DFT results

An O atom (bonded to 1 In and 2 Ga; 3.13 Å from the defect) at an O vacancy (charge 0; the missing O was bonded to 3 In and 1 Zn; nearest metals In at 1.3 Å, In at 2.1 Å, Zn at 2.2 Å, In at 2.9 Å and Ga at 3.0 Å) in InGaZnO$_4$ (amorphous) was studied in LAK on r²SCAN geometries (remark: such values missed their lab check; a learned potential made the glass), where its quadrupole coupling C_Q of ¹⁷O equals 5.26 MHz.